Computed values

D022 Al$_{3}$Nb (space group I4/mmm, no. 139) was studied in PBEsol, where its volume per atom equals 15.7 Å3/atom.
In experiments on SrCl2 (Fm-3m) at ambient pressure, the band gap is 7.5 eV. Within HSE06@PBE, fluorite-type SrCl2 (space group Fm-3m) (at 4.5 GPa) is found to have a calculated lowest direct band-gap energy E$_{dir}$ of 6.758 eV.
Within PBE, cubic SnMg$_{2}$ (remark: doubtful) is found to have a D(E) averaged from about 0.2 eV below to about 0.2 eV above E$_{F}$ of 0.080 states/eV per atom.
Experimentally, SrS (Fm-3m) has a formation enthalpy of -110 kcal/mol (298 K). Within PBEsol, rock-salt SrS (space group Fm-3m) is found to have a ΔE$_{f}$ of -2.19 eV/atom.